First-principles data

- YbAgGe (P-62m): r²SCAN0 net magnetic moment 0.33 μB per atom